Experimentally, unstrained ZnTiO3 (R-3) has a band gap of 3.1 eV. According to HSEsol, hexagonal ZnTiO3 ((0001) biaxial strain, ε∥ = +3%, ε⊥ = 0) has a calculated energy band gap of 4.67 eV. At the HSE level, ordered In0.75Ga0.25TaO4 (space group C2, monoclinic) shows a calculated energy band gap of 5.25 eV. At the BEEF-vdW level, RuSn4 (space group P3121, trigonal) shows a calculated energy band gap of 0.00 eV. At the AM05 level, SnGe5 (space group Cm, monoclinic) (pressure: 2 GPa) shows a calculated energy band gap of 0.00 eV. According to GW (G0W0@r2SCAN), ordered Mg0.5Cd0.25Zn0.25S (space group P3m1, trigonal) ((0001) in-plane biaxial strain of -1.2%) has a calculated energy band gap of 3.30 eV. According to DD-RSH-CAM, SO3 (space group P21/c, monoclinic) has a calculated energy band gap of 10.69 eV. At the HSE06+D3 level, CSe2 (space group P42/mnm, tetragonal) (pressure: 1.5 GPa) shows a calculated energy band gap of 2.60 eV. According to HSE, Pb2SnZr3O9 (space group Cmmm, orthorhombic) has a calculated energy band gap of 3.15 eV.